Simulation summary

| Crystal | Space group | Case | Theory | Surface energy per unit area [J/m²] |
|---|---|---|---|---|
| Dy2MoO6 | C2/c | (42-1) surface | DFT (r2SCAN) | 0.89 |
| Ba2Sn3S8 | C2/m | (201) surface | DFT (r2SCAN) | 0.33 |
| (10-12)-oriented Sc4 Se3 Tl1 surface | P63/mmc | - | DFT (r2SCAN) | 0.86 |
| (2-1-12)-oriented Fe1 La1 O6 Te1 surface | P312 | - | DFT (r2SCAN) | 1.07 |
| (130)-oriented Mn1 Si2 Sr1 surface | Cmcm | - | DFT (r2SCAN) | 0.95 |
| (301)-oriented Fe1 Pt8 surface | I4/mmm | - | DFT (r2SCAN) | 1.76 |
| (11-21)-oriented Pd3 Pr1 Zn2 surface | P6/mmm | - | DFT (r2SCAN) | 1.30 |
| (0001)-oriented tin ditelluride surface | P-3m1 | - | vdW-DF3-opt2 | 0.29 |
| (100)-oriented Cu1 Mn1 O2 surface | C2/m | - | r2SCAN+U+rVV10 | 0.62 |
| (101)-oriented Ba1 Pd3 Si1 surface | Imma | - | r2SCAN+rVV10 | 1.29 |
| (011)-oriented Pd6 S1 surface | P21/c | - | DFT (r2SCAN) | 1.24 |
| Hf2V3Co | R-3m | (0001) surface, no spin | DFT (r2SCAN) | 2.89 |